DFT results

Formula & Space group & Functional & Remark & Softest optical mode frequency at q = 0 (negative if unstable) [1/cm] \\
\hline
Ta$_{2}$S$_{5}$ & C2/c & MACE-MPA-0 (machine-learned potential) & - & 57.64 \\
Ni7Pt2 & P-62m & r²SCAN & doubtful: the result may have an error that comes from the set-up or the analysis & -387.2 \\
Pd$_{5}$GeP & P4/mmm & PBEsol & - & 80.62 \\
CrAlF6 & R-3 & WC & - & 121.8 \\
Y$_{2}$Fe$_{2}$O$_{5}$ & P4$_{2}$/m & PBEsol & - & 125.0 \\
Na2SrCdSb2 & P-4m2 & PET-OMAD-S (machine-learned potential) & - & 48.03 \\
ordered PbSnS$_{1.5}$Se$_{0.5}$ & R$\bar{3}$m & PET-OMAD-S (machine-learned potential) & - & 37.38 \\
YPt$_{2}$B$_{2}$C & I4/mmm & PET-OMat-S (machine-learned potential) & - & 64.77 \\
YAgSSe & P21 & MACE-MPA-0 (machine-learned potential) & - & 44.68 \\
Zr$_{4}$VGe$_{3}$ & I4/mcm & PET-OMat-S (machine-learned potential) & - & 80.52 \\
Al$_{2}$Co$_{5}$Ni & I4/mmm & LDA & - & 53.43 \\
Mo$_{2}$RuCo$_{5}$ & Amm2 & MACE-MPA-0 (machine-learned potential) & - & 116.8 \\